Q: What does DFT (PBEsol) give for Na3TaNb2O9 (space group Amm2)?
A: The mass per unit volume is 5.201 g/cm³, the ⟨d_NN⟩ is 2.036 Å, the lattice parameter a is 11.77 Å, the b-axis length is 5.590 Å, the length of lattice vector c is 5.625 Å and the mean Na-site bond distance (CN = 12) is 2.802 Å.

Task: estimate the WC result for SiC (space group P6_3/mmc).
Answer: near-Fermi-level density of states (DOS, window half-width ≈ 0.2 eV) 0.118 states/eV per atom

Task: estimate the r2SCAN meta-GGA result for La2HgGeO6 (space group P4/mmm).
Answer: near-Fermi-level density of states (DOS, window half-width ≈ 0.2 eV) 0.422 states/eV per atom

Task: estimate the RPBE result for AgAl (space group Pmmn) (+2.4% biaxial strain in the (010) plane, other dimensions held).
Answer: N(E_F) 0.275 states/eV per atom, strain energy per atom 9.690 meV atom⁻¹ and mean biaxial stress (tension positive) 3.608 GPa

Task: estimate the revPBE result for a two-dimensional structure of ZrVSb2Cl2 (remark: doubtful).
Answer: work function Φ 4.36 eV

Task: estimate the DFT (PBE) result for ordered Sn0.5Ge0.5Se (space group P4/mmm).
Answer: E_f -0.30 eV/atom

Q: What does EAM (force field) give for CoPd (space group P-6m2) (+0.75% uniaxial strain along [0001])?
A: The strain energy per atom is 0.409 meV atom⁻¹ and the uniaxial stress (tension positive) is 1.327 GPa.

Q: What does DFT (PBEsol) give for Cd4HgSSe4 (space group R3m) (at 6 GPa)?
A: The change in cell volume is -8.673 %.